[RPBE on r²SCAN geometries] Ta4N3 in I4/mmm, interstitial Li, vacancy-ordered rock-salt structure (remark: not checked against measurements): solution energy (against bulk Li) = 3.78 eV
[PBEsol on r²SCAN geometries] W2C (tungsten semicarbide) in P-31m, #162, sodium in an interstitial position (remark: not checked against measurements): solution energy (against bulk Na) = 6.49 eV
[PBEsol on r²SCAN geometries] an extra Au atom in hydrogenated amorphous silicon nitride (SiN:H) with 20% H, charge +3, Fermi level at mid-gap, mean over cells' lowest sites (remark: not checked against measurements; the glass is a bond-switching model; the guest binds to a flaw of the glass in some cells): solution energy (against bulk Au) = 5.41 eV, solution energy (against a free Au atom) = 1.67 eV
[r²SCAN] Ta2N (ditantalum nitride) in P-31m, #162, beryllium-on-tantalum substitution (remark: not checked against measurements): solution energy (against bulk Be and bulk Ta) = 2.30 eV
[optB86b-vdW on r²SCAN geometries] IrO2 (iridium dioxide) in P4_2/mnm, #136, gallium-on-iridium substitution, Δμ_i ≤ 0 and vacancy E_f ≥ 0 as the only bounds on the rich limits, no limits from other compounds (remark: not checked against measurements): solution energy (Ir-rich, Ga from bulk Ga) = -2.62 eV, solution energy (O-rich, Ga from bulk Ga) = -5.46 eV
[rev-vdW-DF2 on r²SCAN+rVV10 geometries] amorphous GeO2, one triplet O2 molecule, at one cell's lowest site, centred 3.07 Å from the nearest atom of the undisturbed glass, closest contact O to O 2.93 Å (remark: not checked against measurements; a learned potential made the glass; the search can miss sites where the gas takes an electron or reacts): solution energy (from the free gas, negative if bound) = -0.22 eV
[RPBE on r²SCAN geometries] Ti in P63/mmc, Hf on Ti's site (remark: not checked against measurements): solution energy (against bulk Hf) = 0.16 eV
[optB86b-vdW on r²SCAN geometries] NiSi2 in Fm-3m, Hf on Si's site (remark: not checked against measurements): solution energy (against bulk Hf and bulk Si) = 0.05 eV
[RPBE on r²SCAN geometries] an extra P atom in amorphous TiSi, relaxed from the largest voids, mean over sites (remark: not checked against measurements; a learned potential made the glass): solution energy (against bulk P) = -0.29 eV
[RPBE on rescaled r²SCAN geometries] Ta (tantalum metal) in Im-3m, #229, vacancy-trapped helium, He adjacent to 14 Ta, incl. vacancy formation, μ_He from He(g) (remark: not checked against measurements): solution energy (without zero-point energy) = 4.75 eV, solution energy (with zero-point energy from r2SCAN) = 4.80 eV
[optB86b-vdW on r²SCAN geometries] NbC (niobium monocarbide) in Fm-3m, #225, gold-on-carbon substitution, Δμ_i ≤ 0 and vacancy E_f ≥ 0 as the only bounds on the rich limits, no limits from other compounds (remark: not checked against measurements): solution energy (Nb-rich, Au from bulk Au) = 4.17 eV, solution energy (C-rich, Au from bulk Au) = 4.29 eV
[PBEsol on r²SCAN geometries] RhAl (rhodium aluminide) in Pm-3m, #221, lanthanum-on-aluminum substitution, Δμ_i ≤ 0 and vacancy E_f ≥ 0 as the only bounds on the rich limits, no limits from other compounds (remark: not checked against measurements): solution energy (Rh-rich, La from bulk La) = 1.23 eV, solution energy (Al-rich, La from bulk La) = 3.17 eV
[optB86b-vdW on r²SCAN geometries] AlIr in Pm-3m, #221, osmium-on-aluminum substitution (remark: not checked against measurements): solution energy (against bulk Os and bulk Al) = 4.66 eV
[PBEsol on r²SCAN geometries] NbN in P-6m2, Sn on Nb's site (remark: not checked against measurements): solution energy (against bulk Sn and bulk Nb) = 5.00 eV
[PBEsol on r²SCAN geometries] interstitial Rh in amorphous As2Se3, q = -1 e, Fermi level in mid-gap, arithmetic mean over the global-minimum sites of the cells (remark: not checked against measurements; a learned potential made the glass; the guest binds to a flaw of the glass in some cells): solution energy (against bulk Rh) = -0.85 eV, solution energy (against a free Rh atom) = -7.52 eV
[optB86b-vdW on r²SCAN geometries] HfC (hafnium monocarbide) in Fm-3m, #225, silicon-on-hafnium substitution, Δμ_i ≤ 0 and vacancy E_f ≥ 0 as the only bounds on the rich limits, no limits from other compounds (remark: not checked against measurements): solution energy (Hf-rich, Si from bulk Si) = 4.88 eV, solution energy (C-rich, Si from bulk Si) = 3.46 eV